Within PBEsol + Landauer transport, Cl solute at the fcc Rh Σ3 (111)[11̄0] STGB (coherent twin) (replacing Rh, 1.33 solute atoms per nm²) (remark: the same calculation in r2SCAN missed its lab check on pure metals' clean boundaries; may not be converged) is found to have a segregation-induced change in GB specific resistance of 0.0801 fΩ m², a Sharvin-corrected specific resistance of 0.158 fΩ m², an average electron reflection coefficient of 25.8 % and a Landauer–Büttiker conductance per unit area of 1.632 ×10¹⁵ S/m².